| formula | space group | case | theory | κ<sub>C</sub>/(κ<sub>P</sub> + κ<sub>C</sub>) at 300 K (phonon BTE, ML potential) [%] | fractional four-phonon scattering rate Γ<sub>4</sub>/Γ<sub>tot</sub> of heat-carrying phonons at 300 K from the Boltzmann transport equation (BTE) using an ML interatomic potential [%] | Λ<sub>50</sub> at 300 K (phonon BTE, MLIP) [nm] | BTE-calculated a-axis lattice thermal conductivity κ<sub>L</sub> at T = 300 K using a machine learning potential (MLP) [W m-1 K-1] | κ<sub>ph</sub>,b (300 K, MLIP + BTE) [W m-1 K-1] | c-axis lattice thermal conductivity at 300 K from the Boltzmann transport equation with a machine-learned potential [W m-1 K-1] |
|---|---|---|---|---|---|---|---|---|---|
| Ta<sub>2</sub>EuS<sub>4</sub> | Pmm2 | temperature: 300 | Boltzmann equation in PET-OMat, on a structure that the potential relaxed and DFT didn't | 0.36 | 10.3 | 58.2 | 18.02 | 5.45 | 9.81 |
| BeSi<sub>2</sub>O<sub>5</sub> | Aem2 | temperature: 300 | Boltzmann equation in PET-MAD, on a structure that the potential relaxed and DFT didn't | 4.75 | 23.6 | 35.4 | 7.76 | 11.25 | 11.98 |
| ZnMgSe<sub>2</sub> | P-4m2 | temperature: 300 | Boltzmann equation in PET-MAD, on a structure that the potential relaxed and DFT didn't | 1.39 | 14.0 | 103.6 | 15.18 | 15.18 | 10.54 |
| Ag3Cd3Ga11Te20 | R3 | temperature: 300 | Boltzmann equation in PET-MAD, on a structure that the potential relaxed and DFT didn't | 54.60 | 18.4 | 11.7 | 0.19 | 0.19 | 0.25 |